DFT results

formula  symmetry  system  functional  remark  result
MoO2Cl2 adsorbed on GaN(0001), with OH on three in four of the top Ga atoms and H2O on the rest  -  coverage 0.95 per nm², intact  r2SCAN+rVV10  the slab has an unscreened polarization field; the surface is metastable, as it has a lower form; a bond of the surface opens  net Bader charge on the adsorbate -0.42 e; vacuum level shift on adsorption 0.71 eV
gaseous C4H9F3Si (SMILES C[Si](C)(C)C(F)(F)F)  -  from the crystal with space group P21/m, 2 formula units per primitive cell  rev-vdW-DF2  -  dipole moment 3.29 D; lowest harmonic wavenumber 40 cm-1; mean Si-C bond length 1.889 Å
the reaction acac* → CH3C(O)CHC(CH2)O* + H* on Al/Ir-terminated IrAl(110)  -  acac: acetylacetonate  harmonic transition-state theory on rev-vdW-DF2  this method missed its lab check on barriers  log10 of the forward rate constant in s⁻¹ (200 °C) 7.4; log10 of the forward rate constant in s⁻¹ (300 °C) 8.4; log10 of the forward rate constant in s⁻¹ (400 °C) 9.1; log10 of the backward rate constant in s⁻¹ (300 °C, per site at unit coverages) 3.8
unsupported (111) nanosheet comprising 2 cationic layers of orthorhombic Pca21-ZrO2  -  polar c axis, coverage of 4 H2O per 46 Å² on each face  r2SCAN+rVV10  not checked against measurements  mean bond length in cation layer 1 (counted from the polarization's positive face) 2.131 Å; mean bond length in cation layer 2 (counted from the polarization's positive face) 2.139 Å
the gas-phase silylation MoCl4 + SiH4 → Mo(SiH3)Cl3 + HCl  -  -  ωB97M-V//ωB97X-D3(BJ)  -  Eckart tunneling factor at the highest transition state (100 °C) 1.5; Eckart tunneling factor at the highest transition state (200 °C) 1.3; Eckart tunneling factor at the highest transition state (300 °C) 1.2; Eckart tunneling factor at the highest transition state (400 °C) 1.1
glassy InGaZnO4  -  Zn atom (bonded to 4 O; 3.93 Å from the defect) at an O vacancy holding one H (charge -1; as H on metal; the missing O was bonded to 3 In and 1 Ga; nearest metals In at 2.1 Å, In at 2.3 Å, Ga at 2.4 Å, In at 2.6 Å and Ga at 3.7 Å)  r2SCAN  not checked against measurements; a learned potential made the glass; metals trap two of the electrons, and in HSE06 such forms are almost never as stable as charge +1; without the cell's charged background, about 0.2 eV higher per unit of positive charge; with the core hole its sign may differ  initial-state Zn 1s binding-energy shift (relative to its element's mean in the defect-free film) 0.19 eV; initial-state Zn 1s binding-energy shift (relative to the same atom without the defect) 0.09 eV
the gas-phase ion-pair formation e⁻ + PtOBr → PtO⁺ + Br⁻ + e⁻  -  -  CCSD(T)//ωB97X-D3(BJ)  not checked against measurements; some of this molecule's thresholds have a large triples correction; a ground state's spin is unsure  thermochemical threshold energy at 0 K 9.46 eV
vacuum-separated HfO2 (-111) slab containing 6 cation layers and constructed from the monoclinic structure (space group P21/c)  -  bare, doped with 1 La for Hf and 1 interstitial H per 44 Å² cell, dopants in the outermost cation layer  r2SCAN on r2SCAN+rVV10 geometries  not checked against measurements  solution energy (taking up hexagonal La2O3 and H2O and giving off monoclinic HfO2) -1.861 eV per La; change on doping in the vacuum-level step (face near the dopants minus far face) -1.39 eV
Pb  Fm-3m  (111) top surface, current in that plane and perpendicular to [10-1], single crystal with fully diffuse surfaces  r2SCAN + a Boltzmann size-effect model  not checked against measurements; the phonons aren't converged; the lattice has imaginary phonons at 295 K in one or more functionals  square-wire resistivity at 295 K (5 nm wide) 32.9 μΩ cm; square-wire resistivity at 295 K (10 nm wide) 25.1 μΩ cm; square-wire resistivity at 295 K (20 nm wide) 21.3 μΩ cm
tetragonal P42/nmc ZrO2 with Gd substituting 6.25% of the cation sites and charge-compensating vacancies on 1.56% of the O sites  -  epitaxial constraint: polar phase (001), biaxial strain -2%, orientation of lowest energy for this phase, 1 SQS, Zr30Gd2O63  r2SCAN  the same calculation in r2SCAN+rVV10 missed its lab check  mean static permittivity (at fixed strain) 37.6; static permittivity normal to the film (at fixed strain, with its fourfold axis in the film's plane) 47.7; lowest principal static permittivity (at fixed strain) 21.3; middle principal static permittivity (at fixed strain) 42.2; highest principal static permittivity (at fixed strain) 49.5
the reaction CHCHCHCHC* → CHCHCCHC* + H* on Co(0001)  -  -  r2SCAN+rVV10//rev-vdW-DF2  the same calculation in rev-vdW-DF2 missed its lab check; its magnetic state may differ from rev-vdW-DF2's  activation barrier from the adsorbed reactant 0.66 eV
the gas-phase dissociation AlMe(SiH3)⁻ → AlMe + SiH3⁻  -  -  ωB97M-V//ωB97X-D3(BJ)  not checked against measurements  dissociation energy at 0 K 1.29 eV
cubic iridium  Fm-3m, no. 225  I hopping between interstitial positions, path through substitutional I formed by Ir kick-out, highest saddle of the 3D percolating pathway, 4 Ir adjacent to I, host Ir in off-lattice positions  r2SCAN  -  Bader charge of I 0.81 e; Bader volume of I 13.8 Å³
amorphous In-Ga mixed oxide with a molar In-to-Ga ratio of 1:5  -  O atom (bonded to 1 In and 2 Ga; to 2 In and 2 Ga without the defect; 2.98 Å from the defect) at an O vacancy (charge +2; the missing O was bonded to 2 In and 2 Ga; nearest metals Ga at 2.0 Å, In at 2.4 Å, In at 3.0 Å, Ga at 3.1 Å and In at 3.3 Å)  r2SCAN  such values missed their lab check; a learned potential made the glass; includes a lasting rearrangement of the glass  quadrupole coupling C_Q of ¹⁷O 5.19 MHz; field-gradient asymmetry η 0.30
clean Mo(110)  -  Cl atom (in Cl4W; bonded to W, and to Mo of the surface; one of 2 alike) of the adsorbed product of the step WCl5 → WCl4* + Cl*, coverage = 0.89/nm2  PBEsol ΔSCF on r2SCAN+rVV10 geometries  its lab check passed, but had no case like this; the product may have lower forms  core-level Cl 2p3/2 binding energy (from the Fermi level, calibrated to one measured line) 199.11 eV
an isolated pair of neutral Zn and Tl atoms  -  lowest electronic state found, relative to the separate atoms  scalar-relativistic PBE0  not checked against measurements  interaction energy (0.8 Å apart) 517.9 eV; interaction energy (0.9 Å apart) 321.9 eV; interaction energy (1 Å apart) 205.1 eV
gas-phase elimination of an atomic iodine anion from SnH2I2⁻ to leave SnH2I  -  -  ωB97M-V//ωB97X-D3(BJ)  not checked against measurements  dissociation energy at 0 K 1.43 eV
monoclinic hafnium oxide  P2_1/c, no. 14  complex of a H interstitial and an O interstitial (H_{i}–O_{i}), charge 0, spin 1/2, about C1 symmetry, nucleus: Hf with 7 O at 2.03 to 2.26 Å, 2.19 Å from the atom with the most spin  PBEsol on HSE06 geometries  this charge is never the stable one  net spin on the atom (in its Voronoi cell) -0.009 electrons
*SiH4 → *SiH3 + *H on the Co/Si-terminated CoSi(100) facet  -  -  harmonic transition-state theory on rev-vdW-DF2  this method missed its lab check on barriers; the saddle has no imaginary mode on a rigid slab; it probably has a faster way to split; the saddle is mainly another motion than the bond's breaking  log10 of the forward rate constant in s⁻¹ (200 °C) 12.0; log10 of the forward rate constant in s⁻¹ (300 °C) 12.1; log10 of the forward rate constant in s⁻¹ (400 °C) 12.2; log10 of the backward rate constant in s⁻¹ (300 °C, per site at unit coverages) 9.0; log10 of the reaction probability per collision from the gas (300 °C) 0.0
gas-phase ligand exchange Cu(dmap)2 + BH3 → CuH(dmap) + BH2OCH(CH2N(CH3)2)(CH3)  -  dmap: 1-dimethylamino-2-propoxide  r2SCAN-D4//ωB97X-D3(BJ)  not checked against measurements  transition-state enthalpy at 298 K (relative to the separated reactants, doublet path, step 2 of 2) -68.4 kJ/mol
wurtzite GaN with Mg on 16.7% of the cation sites and Zr on 16.7% of the cation sites  -  (0001) film at +2% biaxial strain, one quasi-random Ga32Mg8Zr8N48 cell  r2SCAN  not checked against measurements  longitudinal sound speed along c at open circuit 6.83 km/s
Ni vacancy on Si-terminated fluorite NiSi2(311)  -  ideal surface with the energetically preferred termination  RPBE  not checked against measurements; its lowest form is Si vacancy plus Si on Ni's site; which defect holds an off-stoichiometry is unsure; a lower form of the defect may exist; may depend on the cell's size; this ideal face wouldn't be stable in equilibrium  effective formation energy (against the bulk, stoichiometric crystal at 300 °C) -0.29 eV
gaseous InH(NEtMe)⁺  -  singlet, cation of: (ethylmethylamido)hydridoindium  ωB97X-D3(BJ)  -  zero-point energy 3.194 eV
hydroxylated anatase TiO2 (001) (4.7 terminal OH nm⁻²) loaded with 0.8 HCl nm⁻²  -  removal of one surface atom as H2O(g), in-plane supercell area: 1.28 nm2  r2SCAN+rVV10  not checked against measurements; a rebuilt layer, which a real surface needn't reach; an upper bound  removal energy (at the easiest site found, with any ligands taken from the surface) 0.97 eV
hexagonal niobium disilicide  P6_222, no. 180  0.2 atomic percent excess niobium  RPBE + transition-state theory with r2SCAN vibrations  the same calculation in r2SCAN missed its lab check on diffusion in compounds; a lower path may exist  Arrhenius activation energy at 300 °C of the net-transport (not tracer) diffusivity of whole formula units (in the basal plane) 2.10 eV; log10 of the net-transport (not tracer) diffusivity of whole formula units in cm²/s at 100 °C (in the basal plane) -32.7; log10 of the net-transport (not tracer) diffusivity of whole formula units in cm²/s at 300 °C (in the basal plane) -22.7; log10 of the net-transport (not tracer) diffusivity of whole formula units in cm²/s at 400 °C (in the basal plane) -19.9
polar o-phase Hf0.5Zr0.5O2 (Pca2_1) doped with Sc on 6.25% of cation sites, with 1.56% of the O sites vacant for charge compensation and a further 1.56% vacant uncompensated  -  fully relaxed, single Hf15Zr15Sc2O62 SQS  HSE06 on r2SCAN+rVV10 geometries  not checked against measurements  theoretical band gap (counting any defect levels) 2.15 eV
intermediate formed when IrF6 undergoes gas-phase ligand exchange with Zn(C2H5)2 to yield Ir(C2H5)F5 and Zn(C2H5)F  -  quartet, whose only reacting bonds are the old Ir-F and the new Zn-F  PBE0-D3(BJ)//ωB97X-D3(BJ)  not checked against measurements; strong spin-orbit coupling is left out  enthalpy at 298 K relative to the separated reactants -166.4 kJ/mol
a-SiO2 (F coverage: 4.1 nm⁻²)  -  reaction Mo(CO)6 → Mo(CO)5* + CO, 1.45 nm² periodic slab, gas held at 10 Pa  transition-state theory on optB88-vdW//r2SCAN+rVV10  not checked against measurements; one patch of a glass that a learned potential made; the slab has a lower form  log10 of the rate constant of desorption of the gaseous product in s⁻¹ (250 °C) 12.9
germanium  -  N at a substitutional site (NGe), Δμi = 0 for all elements, relative to the elemental phases  HSE06  an unsure finite-size correction; not checked against measurements  formation energy with Fermi level in mid gap 2.93 eV; most stable charge with Fermi level in mid gap -1 e; formation energy with Fermi level at valence band top (charge 0) 3.04 eV; formation energy with Fermi level at valence band top (charge -1) 3.31 eV
(100)-(2×1) Si0.5Ge0.5 with one H on each dimer atom  -  etch step (*Ge)2(*SiH)GeH + H(g) → (*Ge)(*SiH)GeH2 + *Ge• (H• breaking the Ge-Ge back bond), in-plane supercell area: 1.22 nm2  HSE06-D3(BJ)//r2SCAN+rVV10 with a ωB97M-V cluster correction  not checked against measurements; one random arrangement of the alloy  reaction energy (from the separated reactants to the product) -1.08 eV
cubic copper  Fm-3m, no. 225  Ca at a substitutional site (CaCu)  r2SCAN  -  relaxation volume (216-site supercell) 15.1 Å³; distance from the defect atom to the nearest Cu atom 2.67 Å; Bader charge of the Ca defect atom 1.20 e
phosphosilicate glass with one P to eight Si (modelled as Si32P4O74)  -  reaction Si-O + H2O → Si-OH + H-O of one molecule with one Si-O bond, at one 1.62 Å bond picked as typical, with the attacked Si bonded to 4 O, and the leaving O to 2 Si at an angle of 137° to the bond  r2SCAN+rVV10  this method missed its lab check on reaction energies; the glass is a bond-switching model; includes a lasting rearrangement of the glass  reaction energy (from the free gas and the empty glass, negative if favourable) 0.10 eV